First-principles data

[r²SCAN+U+rVV10] Cs2NaMoBr6 [Fm-3m]: calculated Kane parameter E_p for the transition across the lowest direct bandgap = 0.00 eV, calculated absorption onset relative to the band gap = 0.63 eV
[r2SCAN] BaAu3Zn2 [Cmcm]: total magnetic moment per atom = 0.00 μ_B/atom
[r2SCAN] Cu2CdSiS4 [I-42m], temperature: 300: c-axis lattice thermal conductivity at 300 K from the Boltzmann transport equation with r2SCAN = 3.45 W/(m K)
[r2SCAN] In3O3(BO3) [Cm]: bulk modulus = 146 GPa